Computed values

* Cu₃IrPt₂ (Pmmm, No. 47): r²SCAN (remark: without LO-TO splitting) maximum zone-center phonon frequency (no LO-TO splitting) 226 cm-1
* MoSeTe (C2/m, No. 12): vdW-DF3-opt1 electronic DOS in a window of about ±0.2 eV centered on the Fermi energy 0.394 states/eV per atom
* MgRu₄Ti₃ (R3̄m, No. 166), (0001)-plane biaxial strain: +2%: r²SCAN V/N 14.7 Å^3/atom
* Al₃Co₂W₃ (P6̄2m, No. 189), +2.4% (112̄0) biaxial strain, out-of-plane dimension fixed: r²SCAN electronic DOS in a window of about ±0.2 eV centered on the Fermi energy 0.647 states/eV per atom, E_strained − E_unstrained 24.24 meV atom⁻¹, average in-plane normal stress (+ tensile, − compressive) 10.74 GPa